When a (110)-oriented Ir₄La₈Ba surface in C2/m (12.3 Å film) is calculated with N12, the calculated band gap is 0.00 eV. We ran r2SCAN+SOC on a (100)-oriented MoZrHf surface in I4mm (8.4 Å film) and found that its calculated band gap is 0.00 eV. We ran TASK on a (100)-oriented AlBN₂ surface in P4̄m2 (4.2 Å film) and found that its calculated band gap is 2.43 eV. We ran r2SCAN+D4 on a (0001)-oriented Bi₂Hg surface in P3̄m1 (10.7 Å film) and found that its calculated band gap is 0.00 eV. We ran hybrid DFT (HSE06) on the (111) surface of RhNi3 in Pm-3m (6.2 Å film) and found that its calculated band gap is 0.00 eV. We ran HISS on a (112̄0)-oriented InAuZr surface in P6₃mc (4.6 Å film) and found that its calculated band gap is 0.00 eV. When the (010) surface of Sn2Ge3Te5 in Cm (8.5 Å film) is calculated with HISS, the calculated band gap is 0.97 eV. We ran DFT (r2SCAN) on Cu₄VNb in C2/m and found that its calculated band gap is 0.00 eV.